Crystal	Theory	Cd-L bond length (L bound through O) [Å]	IAO partial charge of the central Cd atom [e]	Atoms-in-molecules (AIM) charge of the central Cd atom [e]
gaseous Cd(OEt)2	PBE0-D3(BJ)	1.965	1.36	1.17